We ran r²SCAN+rVV10 on ZrW2 (space group Fd-3m) and found that its heat of formation is -0.12 eV per atom.
We ran RPBE against the same mixture relaxed again on ScGe2 (space group Cmcm, orthorhombic) (compare: mixture) and found that its RPBE energy relative to the mixture of competing phases is -2 meV/atom.
We ran r²SCAN+rVV10 on Na15Ba12RhAs16 (space group P1, triclinic) and found that its density is 4.58 g cm⁻³, its energy above the lowest-energy combination of other phases is 46 meV/atom, its E_coh per atom is 3.18 eV per atom and its total density of states (TDOS) at E_F is 0.08 per eV per atom.
We ran r²SCAN+rVV10 on Ga2SeS (space group P-3m1, trigonal) and found that its calculated smallest direct gap is 1.75 eV.
We ran r²SCAN+rVV10 on ScZr3O (space group Pm-3m) and found that its density is 5.95 g cm⁻³, its energy above the lowest-energy combination of other phases is 138 meV/atom, its E_coh per atom is 6.18 eV per atom and its total density of states (TDOS) at E_F is 1.01 per eV per atom.
We ran DFT (r2SCAN) on TaMo2 (space group Fmmm, orthorhombic) and found that its magnetization M is 0.00 μ_B/atom.
When KTiTaO5 (space group Pnma, orthorhombic) is calculated with DFT (r2SCAN), the density is 5.13 g cm⁻³, the energy above the lowest-energy combination of other phases is 20 meV/atom and the E_coh per atom is 6.52 eV per atom.
As measured, SrO (Fm-3m) has a shear modulus of 59 GPa (rocksalt) and a Young's modulus of 143 GPa (cubic, 293 K, polycrystal average from single-crystal data). We ran r²SCAN+rVV10 on rock-salt SrO and found that its rigidity modulus is 61 GPa and its Young modulus is 152 GPa.
We ran DFT (r2SCAN) on Zr2CN (space group R-3m) and found that its heat of formation is -1.50 eV per atom.
When the (2 1 0) MnP-type PtGe surface (slab: large) is calculated with BEEF-vdW, on RPBE's structures, the ΔE_CO* (BEEF-vdW) is -0.98 eV.
We ran DFT (r2SCAN) on H(i) in PrPt4In (space group F-43m, cubic) (remark: 4f moments left out) and found that its E_bind (single H interstitial) is 0.10 eV, its excess volume of the cell with one added H atom over the pristine cell is 7.5 Å^3 and its change in total magnetization of the cell upon insertion of one H atom is 0.00 μ_B.
We ran DFT (r2SCAN) on Sr2MnHfO6 (space group I4/m, tetragonal) and found that its site magnetic moment (max.) is 2.47 μ_B, its magnetisation μ_0M is 0.00 T and its energy of the lowest non-ferromagnetic order relative to the ferromagnetic state is -18 meV per magnetic atom.